First-principles data

formula & symmetry & system & theory & result \\
\hline
Mg3Nb2O8 & C2/m & - & r²SCAN & magnetic moment 0.00 Bohr magnetons per atom \\
CoNiBeB & #216 & - & r²SCAN & volume per atom 8.0 Å³/atom \\
ZnInSbTe & R3m & - & HSE06 & calculated minimum direct band gap 1.02 eV \\
Be$_{2}$TiN$_{2}$ & #194 & - & r²SCANh & magnetic moment 0.00 Bohr magnetons per atom \\
Li$_{7}$ScHf$_{2}$N$_{6}$ & #162 & - & HSE06 & calculated minimum direct band gap 3.64 eV; calculated band gap with SOC 2.72 eV \\
(01$\bar{1}$8) CsY$_{3}$Te$_{4}$ surface & #166 & - & r²SCAN+rVV10 & work function φ 2.73 eV \\
ZnSc$_{3}$Ga$_{5}$TiO$_{15}$ & #12 & - & r²SCAN & calculated minimum direct band gap 3.21 eV \\
ordered Ta$_{1.5}$Nb$_{3.5}$Pd$_{8}$ & #47 & - & r²SCAN & E$_{form}$ -0.39 eV/atom \\
Ta$_{3}$Nb$_{4}$C$_{7}$ & #176 & - & r²SCAN & E$_{form}$ -0.68 eV/atom \\
NaCu$_{2}$Mn$_{2}$V$_{3}$O$_{12}$ & #15 & - & r²SCAN & calculated density 4.16 g/cm3; energy relative to competing phases 3 meV atom⁻¹; cohesion energy 5.29 eV/atom \\
Pd9B2 & P-31m & - & r²SCAN & elastic shear modulus 40 GPa; E-modulus 111 GPa \\
NbMnCo & Imma & (011) surface & r²SCAN & surface formation energy 2.39 J m⁻² \\